DFT results

Formula; Case; Theory; Lattice parameter a [angstrom]; Average distance from the dopant site to its 8 nearest neighbors [angstrom]; per-atom volume change ΔV/V0 [%]
bcc V; substitutional lithium dopant (Li_{V}), on 1 of 32 sublattice sites; DFT-r2SCAN; 2.983; 2.609; -0.020